{"formula": "β-Ga2O3", "sg": "C2/m", "case": "Ca on Ga's site next to F on O's site, charge +1, spin 1/2, on the O site with 3 Ga at a mean 1.91 Å and the Ga site with 6 O at a mean 2.00 Å, about C1 symmetry, nucleus: Ga with 6 O at 1.93 to 2.07 Å, 2.07 Å from the atom with the most spin", "xc": "HSE06", "⁶⁹Ga quadrupole coupling constant [MHz]": 15.3, "EFG asymmetry (V_xx − V_yy)/V_zz": 0.60, "Voronoi atomic spin population ρ [electrons]": -0.005, "s contribution to the site's PAW-sphere spin magnetisation [electrons]": -0.003, "site-projected net spin of p character (PAW sphere) [electrons]": -0.005}
{"formula": "wurtzite GaN", "sg": "P63mc", "case": "As on N's site next to Fe on Ga's site, charge +2, spin 5/2, about Cs symmetry, nucleus: Ga with 3 N at 1.89 to 1.90 Å and 1 As at 2.42 Å, 4.0 Å from the atom with the most spin, mean of 2 alike", "xc": "HSE06", "remark": "a state with opposed spins is lower; not HSE06's ground state", "⁶⁹Ga quadrupole coupling constant [MHz]": 51.1, "EFG asymmetry (V_xx − V_yy)/V_zz": 0.16, "Voronoi atomic spin population ρ [electrons]": 0.038, "s contribution to the site's PAW-sphere spin magnetisation [electrons]": -0.004, "site-projected net spin of p character (PAW sphere) [electrons]": 0.020, "d contribution to the site's PAW-sphere spin magnetisation [electrons]": 0.013}